First-principles data

When W3CP [Cmcm] is calculated with r2SCAN meta-GGA, the magnetic moment is 0.00 μ_B/atom.
We ran r2SCAN+U+rVV10 on BeI2 [P4_2/nmc] and found that its magnetic moment is 0.00 μ_B/atom.
When Pd8Pt4Te5 [I4/m] is calculated with r2SCAN meta-GGA, the magnetic moment is 0.00 μ_B/atom.
When La2HfN3Cl [P4/nmm] is calculated with DFT (PBE), the magnetic moment is 0.00 μ_B/atom.
When LaGa(BO3)2 [R-3c] is calculated with r2SCAN meta-GGA, the magnetic moment is 0.00 μ_B/atom.
When BaAl3Si3 [Pm-3n] is calculated with r2SCAN meta-GGA, the magnetic moment is 0.00 μ_B/atom.
We ran r2SCAN meta-GGA on LaAuGa [Pnma] and found that its magnetic moment is 0.00 μ_B/atom.
We ran DFT (PBE) on FeO [P4/nmm] and found that its magnetic moment is 0.00 μ_B/atom.